First-principles data

Q: What does PBEsol ΔSCF on HSE06 geometries give for an O atom (bonded to 2 Al at 1.78 to 1.90 Å and 1 In at 2.05 Å; 4.7 Å from the defect's centre; 1.4 Å into the amorphous Al2O3 from the interface) at an O vacancy (charge 0; 4.5 Å into the amorphous Al2O3 from the interface) in a stack of Al2O3/In0.5Ga0.5As(001) with the substrate ending in a cation plane (remark: atoms' shifts narrowly missed their lab check; one small model of the interface; the alloy is an ordered stand-in)?
A: The core-level O 1s binding-energy shift (relative to the mean line inside the amorphous Al2O3 without the defect) is -0.57 eV, the initial-state part of the O 1s shift (relative to the mean line inside the amorphous Al2O3 without the defect) is 0.35 eV and the final-state (screening) part of the O 1s shift (relative to the mean line inside the amorphous Al2O3 without the defect) is -0.92 eV.

Q: What does ωB97M-V//r²SCAN+rVV10 give for Mo(CO)6 adsorbed on bare InP(110) (coverage 0.68 per nm², intact) (remark: the same calculation in r2SCAN+rVV10 missed its lab check)?
A: The adsorption energy (negative if bound) is -0.72 eV.

Task: estimate the rev-vdW-DF2//r²SCAN+rVV10 result for the reaction MoO2Cl2 → MoO2Cl* + Cl* at a full inhibitor layer of bis(dimethylamino)dimethylsilane (bound by SiMe2(NMe2)2 → SiC4H12N* + C2H6N*; 1.1 per nm²) on TiN (100), bare (supercell area of 1.78 nm²) (remark: not checked against measurements; from a constrained structure, not a true saddle).
Answer: transition-state energy (relative to the separated reactants) -2.96 eV, activation barrier (from the adsorbed state) 0.43 eV and shift of the transition-state energy by the inhibitor (inhibited less uninhibited surface, each at its best site) 0.29 eV

Q: What does r²SCAN with HSE06 band edges give for Ce-site P in ceria (cerium dioxide) (remark: a further charge may be stable; this method missed its lab check)?
A: The only stable charge is 1 e.